Simulation summary

When Hf4N (Cmmm) is calculated with MS-PBEl, the E_f is -0.7 eV per atom.
We ran DFT (LDA) on SrAuIn2Ge (I4mm) and found that its E_f is -0.5 eV per atom.
When NbAu2 (I4/mmm) is calculated with DFT (PBEsol), the E_f is -0.2 eV per atom.
When Sc4Ga3N7 (R-3m) is calculated with DFT (PBEsol), the E_f is -1.2 eV per atom.
We ran MACE-MPA-0+D3(BJ) (machine-learned potential) on LiInS2 (R-3m) and found that its E_f is -1.0 eV per atom.
We ran hybrid DFT (HSE06) on BaCoAsO6 (P312) and found that its E_f is -1.5 eV per atom.
When RbIn2BiI6 (R3) is calculated with TPSS (remark: doubtful: it includes the strain energy of another functional's geometry), the E_f is -0.8 eV per atom.
We ran vdW-DF on Al4NPAs2 (Amm2) (remark: doubtful: it includes the strain energy of another functional's geometry) and found that its E_f is -0.6 eV per atom.
We ran DFT (LDA) on Sr3Y2Ag2O5Se2 (I4/mmm) (remark: doubtful: it includes the strain energy of another functional's geometry) and found that its E_f is -2.5 eV per atom.
We ran DFT (LDA) on ordered ZnS0.5Se0.25Te0.25 (I-4) and found that its E_f is -0.7 eV per atom.
We ran DFT (LDA) on TaNi5 (F-43m) and found that its E_f is -0.3 eV per atom.
When BaLaF5 (C2/c) is calculated with DFT (PBEsol), the E_f is -4.0 eV per atom.
When PbZn2Te3 (Imm2) is calculated with DFT (r2SCAN), the E_f is -0.4 eV per atom.
When Ag3AuS2 (R32) is calculated with vdW-DF3-opt2, the E_f is -0.1 eV per atom.
When SrGaH5 (F-43m) is calculated with PBEsol+D3, the E_f is -0.4 eV per atom.
When ZrPdAg (I4mm) is calculated with DFT (PBEsol), the E_f is -0.5 eV per atom.
When molybdenum phosphide (Cmcm) is calculated with RPA@r2SCAN, the E_f is -0.3 eV per atom.
We ran r2SCAN+SOC on TaNbAsN (Pc) and found that its E_f is -0.7 eV per atom.
When HfSiC2 (P63mc) is calculated with DFT (LDA) (remark: doubtful: it includes the strain energy of another functional's geometry), the E_f is 0.0 eV per atom.
We ran optB88-vdW on Rb2Au6SiGe (R3m) and found that its E_f is -0.2 eV per atom.
When AuSbS2 (P-1) is calculated with DFT (LDA) (remark: doubtful: it includes the strain energy of another functional's geometry), the E_f is -0.1 eV per atom.
We ran DFT (PBEsol) on Cs4CuAu2Ag (Pmm2) and found that its E_f is 0.0 eV per atom.
When TaRhPtCu (F-43m) is calculated with DFT (r2SCAN), the E_f is -0.5 eV per atom.
When vanadyl phosphate (P4/nmm) is calculated with RPA@r2SCAN, the E_f is -2.3 eV per atom. In the lab, VPO5 (phase not stated) shows a formation enthalpy of -1658.5 kJ/mol, or -2.4556 eV/atom (298 K).